DFT results

With PBE0-D3(BJ)//ωB97X-D3(BJ), we obtain for the gas-phase ion-pair formation e⁻ + W(NtBu)2(NMe2) → W(NtBu)(NMe2)⁻ + NtBu⁺ (rearranged) + e⁻ (remark: not checked against measurements; a ground state's spin is unsure) a thermodynamic threshold (T = 0 K) of 10.69 eV.
With HSE06-D3(BJ)//r2SCAN+rVV10, we obtain for the reaction [C2H3O2]* + MoCl5 → Cl* + [C2H3O2]MoCl4 at a full inhibitor layer of acetic acid (bound by AcOH + OH* → C2H3O2* + H2O; 0.7 per nm²) on methylated amorphous SiO2 as a model for SiOCH, with 2.8 Si–CH3 nm⁻² and 1.4 OH nm⁻² (A = 1.45 nm² per cell) (remark: not checked against measurements; one patch of a glass that a learned potential made; the slab may have a lower form) a reaction energy before product desorption, relative to the separated reactants of -0.28 eV and an overall energy change of reaction from isolated reactants to isolated products of -0.02 eV.
With rev-vdW-DF2, we obtain for Mo(PhEt)2 adsorbed on Mo(110) precovered with 9.1 O per nm² (1.75 nm² cell, PhEt: ethylbenzene) (remark: this method missed its lab check on clean surfaces; includes a transfer of charge that depends on the cell, and is probably overstated; it binds differently on the clean surface) a coverage-induced change in adsorption energy from the clean surface (positive if weaker) of 0.44 eV.
With harmonic transition-state theory on optB88-vdW//rev-vdW-DF2, we obtain for the reaction Si3H8* + Cl* → SiH3SiH2SiH2* + HCl* on Si-terminated C49-TiSi2(021) (axes a < c < b) (remark: the same calculation in rev-vdW-DF2 missed its lab check on barriers; an adsorbate has partly split) a log10 of the forward rate constant in site⁻¹ s⁻¹ at 200 °C and unit coverages of -6.0, a log10 of the forward rate constant in site⁻¹ s⁻¹ at 300 °C and unit coverages of -2.4 and a log10 of the forward rate constant in site⁻¹ s⁻¹ at 400 °C and unit coverages of 0.1.
Calculations on the reaction P-O + NH3 → P-NH2 + H-O of one molecule with one P-O bond in P2O5-SiO2 glass with an atomic ratio Si:P of 8:1 (model composition Si32P4O74) (one site chosen for a low-lying TS, d(P–O) = 1.58 Å, ∠P–O–P = 132°, 4 O on the attacked P, 2 P on the leaving O) with r2SCAN+rVV10 (remark: the glass is a bond-switching model) yield a ΔE_ZPE for the reaction (starting from the free gas and the empty glass) of 0.10 eV.
With LDA, we obtain for Mg-doped tetragonal (P42/nmc) ZrO2 with Mg on 3.12% of cation sites and compensating vacancies on 1.56% of O sites (coherent with the (001) plane of the polar phase at -1% biaxial strain, in its own most stable orientation, one SQS supercell (Zr31MgO63)) (remark: the same calculation in r2SCAN+rVV10 missed its lab check) an energy difference from the polar Pca2_1 film, E − E_film(Pca2_1) of -1.9 meV per formula unit.
Calculations on the reaction SiMe3(NMe2) → C5H14NSi* + H* (by C-H scission; SiMe3(NMe2) = (dimethylamino)trimethylsilane) on model Ru native oxide: disordered RuO2 overlayer on Ru(0001), 3.8 OH per nm² (A = 1.57 nm² per cell) with RPBE//r2SCAN+rVV10 (remark: r2SCAN+rVV10 missed its lab check on barriers; its electronic state is in doubt; one patch of a glass that a learned potential made) yield a ΔE_TS (vs. separated reactants) of 0.89 eV.
With HSE06-D3(BJ)//r2SCAN+rVV10, we obtain for the reaction O-H* + HfCp(NMe2)3 → O-Hf(C5H5)(NMe2)2* + HNMe2 (HfCp(NMe2)3 = (cyclopentadienyl)tris(dimethylamido)hafnium) at a full inhibitor layer of methanesulfonic acid (bound by MeSO3H + OH* → CH3SO3* + H2O; 4.2 per nm²), less one molecule per cell, on amorphous HfO2 with 6.7×10¹⁴ OH/cm² (A = 1.19 nm² per cell) (remark: not checked against measurements; one patch of a glass that a learned potential made; the reference layer relaxed to a lower form) an overall energy change of reaction from isolated reactants to isolated products of 0.28 eV.
Calculations on a substitutional C impurity at the As site (C_As) in zincblende AlAs (chemical potentials referenced to the elemental phases) with r2SCAN with HSE06 band edges (remark: not checked against measurements) yield a defect formation enthalpy with the Fermi energy at midgap of 2.01 eV and an energetically most favorable charge state, Fermi level halfway between VBM and CBM of -1 e.
With PBEsol, we obtain for wurtzite Al0.67Sc0.33N with Ge on 12.5% of the cation sites and compensating vacancies on 4.17% of the cation sites (stress-free, one quasi-random Al24Sc16Ge6N48 cell) (remark: the same calculation in r2SCAN+rVV10 missed its lab check) a high-frequency dielectric constant perpendicular to the c axis of 5.59 and an ε_∞,∥ of 5.86.
Calculations on N on O's site next to Zn on Ga's site in InGaZnO4 (P2/m) (Ga and Zn ordered in rows, charge +1, spin 1/2, on the O site with 2 Ga and 2 Zn at a mean 1.99 Å, about Cs symmetry, nucleus: Ga with 3 O at 1.84 Å and 1 N at 1.88 Å, 1.88 Å from the atom with the most spin) with PBEsol on HSE06 geometries (remark: this charge is never the stable one) yield a ⁶⁹Ga quadrupole coupling constant of 15.4 MHz and a Voronoi spin population of the atom of 0.003 electrons.
Calculations on an isolated pair of neutral Se and Xe atoms (lowest electronic state found, head-on collision, by centre-of-mass energy) with scalar-relativistic MP2 (remark: not checked against measurements) yield a r_min(E = 1 eV) of 2.367 Å, a r_min(E = 3 eV) of 2.067 Å, a r_min(E = 10 eV) of 1.790 Å, a r_min(E = 30 eV) of 1.522 Å, a r_min(E = 100 eV) of 1.209 Å and a r_min(E = 300 eV) of 0.933 Å.